Calculated properties

Q: What does rev-vdW-DF2 give for the dissociation of adsorbed SiCl4 into adsorbed SiCl3 and Cl on I-covered, Si-terminated tetragonal MoSi2(112) (5.6 I nm⁻²) (1.24 nm² of surface per periodic cell) (remark: this method missed its lab check on clean surfaces' barriers; the surface itself rearranges; the barrier may be too high, as the path starts above the reactants' lowest state; the layer rearranges into a higher form than its reference, and a lower one may exist; the search may have missed a lower arrangement of the layer)?
A: The reaction barrier measured from the adsorbed reactant is 2.13 eV.

Task: estimate the HSE06 + Boltzmann transport with a constant mean free path result for Mg2Pd [Fd-3m] (DFT-r2SCAN optimised crystal structure) (remark: the same calculation in r2SCAN missed its lab check).
Answer: Hall carrier density at 295 K from the absolute value of the average Hall coefficient 8.24 ×10²² cm⁻³ and Hall mobility μH at 295 K per nanometer of mean free path 0.453 cm² V⁻¹ s⁻¹